DFT results

Crystal & Case & Method & Remark & Isotropic ²⁹Si hyperfine coupling a [MHz] & Axial ²⁹Si hyperfine coupling b (A∥ = a + 2b) [MHz] \\
\hline
Si & (Pt$_\text{Si}$–B$_\text{Si}$) defect complex, charge 0, spin 1/2, about C3v symmetry, nucleus: Si with 4 Si at 2.35 to 2.37 Å, 6.14 Å from the atom with the most spin, mean of 3 alike & HSE06 hybrid DFT & the isotropic part lacks core polarization & -22.0 & -4.64 \\